First-principles data

According to DFT-HSE06, a (110) film of Ta5Mo4Co (about 9 Å thick, with Ru for the outermost Co) has an electronic density of states near the Fermi level (within about 0.2 eV) of 0.507 states/eV per atom, a spin polarization around the Fermi energy of -0.47 % and a maximum atom-resolved spin moment of 1.840 Bohr magnetons.
According to DFT-HSE06, the Ga₄YMg₂ (100) surface (C2/c, #15) (8.1 Å thick film) has an electronic density of states near the Fermi level (within about 0.2 eV) of 0.458 states/eV per atom.
According to DFT-r2SCAN, the (100) surface of RuRh2Pt (I4/mmm) (9.5 Å film) has an electronic density of states near the Fermi level (within about 0.2 eV) of 1.295 states/eV per atom.
At the DFT-HSE06 level, a (100) film of Zr2Ni2Sb (about 10 Å thick (on the ordered crystal's own axes)) shows an electronic density of states near the Fermi level (within about 0.2 eV) of 0.423 states/eV per atom.
At the r2SCAN+rVV10 level, the Hf₂Sb (001) surface (I4/mmm, #139) (14.2 Å thick film) shows an electronic density of states near the Fermi level (within about 0.2 eV) of 1.091 states/eV per atom.
At the DFT (LDA) level, the CuCoTi₆ (100) surface (I4/mmm, #139) (4.2 Å thick film) shows an electronic density of states near the Fermi level (within about 0.2 eV) of 1.294 states/eV per atom.
According to DFT-r2SCAN, the Hf₆CN₂ (112̄0) surface (P3̄1m, #162) (5.6 Å thick film) has an electronic density of states near the Fermi level (within about 0.2 eV) of 1.028 states/eV per atom.
At the DFT-PBEsol level, the PtFe₂Mn (100) surface (I4/mmm, #139) (7.2 Å thick film) (remark: not the ground state) shows an electronic density of states near the Fermi level (within about 0.2 eV) of 1.188 states/eV per atom, a spin polarization around the Fermi energy of -19.48 % and a maximum atom-resolved spin moment of 3.888 Bohr magnetons.
At the DFT-r2SCAN level, the Al₇La₆ (101̄1) surface (R3̄m, #166) (14.9 Å thick film) shows an electronic density of states near the Fermi level (within about 0.2 eV) of 0.799 states/eV per atom.
At the r2SCAN-L level, AlCa₂Sr (P4mm, #99) shows an electronic density of states near the Fermi level (within about 0.2 eV) of 0.800 states/eV per atom and a mean carrier speed at the Fermi energy of 3.880 10⁵ m/s.
At the DFT-r2SCAN level, GaMg₂Ba₂ (C2/c, #15) shows an electronic density of states near the Fermi level (within about 0.2 eV) of 0.593 states/eV per atom.
At the HSE03 level, Pd₂PtGe₄ (R3̄m, #166) shows an electronic density of states near the Fermi level (within about 0.2 eV) of 0.314 states/eV per atom.
According to r2SCAN+D3(BJ), the Pb₂CGe (112̄0) surface (R3m, #160) (6.1 Å thick film) has an electronic density of states near the Fermi level (within about 0.2 eV) of 0.316 states/eV per atom.
According to DFT (LDA), InV₂ (I4/mmm, #139) has an electronic density of states near the Fermi level (within about 0.2 eV) of 0.741 states/eV per atom and a mean carrier speed at the Fermi energy of 3.332 10⁵ m/s.
According to DFT-PBEsol, the ZnIr₃ (100) surface (I4/mmm, #139) (3.8 Å thick film) has an electronic density of states near the Fermi level (within about 0.2 eV) of 0.913 states/eV per atom.
At the r2SCAN+SOC level, the Mo₂W₂V₇ (100) surface (C2/m, #12) (10.8 Å thick film) shows an electronic density of states near the Fermi level (within about 0.2 eV) of 1.063 states/eV per atom.
At the DFT (LDA) level, the (10-10) surface of Nb5Mo4 (P-3m1) (7.8 Å film) shows an electronic density of states near the Fermi level (within about 0.2 eV) of 0.930 states/eV per atom.
According to SCAN+rVV10, a (001) film of V2W5 (about 14 Å thick ({310} on the underlying cubic axes)) has an electronic density of states near the Fermi level (within about 0.2 eV) of 0.615 states/eV per atom.
According to DFT-r2SCAN, a (010)-oriented slab of Sn₂Ir₂Ba (≈12-Å-thick layer with the outermost Sn substituted by Si, indices in the ordered crystal's lattice basis) has an electronic density of states near the Fermi level (within about 0.2 eV) of 0.448 states/eV per atom.
At the rev-vdW-DF2 level, ordered CuS₀.₅Te₀.₅ (P4mm, #99) shows an electronic density of states near the Fermi level (within about 0.2 eV) of 0.646 states/eV per atom and a mean carrier speed at the Fermi energy of 4.274 10⁵ m/s.
At the DFT-PBEsol level, the V₃B₄ (010) surface (Immm, #71) (7.5 Å thick film) shows an electronic density of states near the Fermi level (within about 0.2 eV) of 0.697 states/eV per atom.
At the DFT-HSE06 level, WPdP₂ (P6₃/mmc, #194) (remark: doubtful) shows an electronic density of states near the Fermi level (within about 0.2 eV) of 0.193 states/eV per atom.
According to GAM, Ga₄Pd₂RhBa (R3̄m, #166) has an electronic density of states near the Fermi level (within about 0.2 eV) of 0.507 states/eV per atom.
According to BEEF-vdW, the NbHg₂F₆ (101̄0) surface (P3̄1m, #162) (17.3 Å thick film) has an electronic density of states near the Fermi level (within about 0.2 eV) of 0.116 states/eV per atom.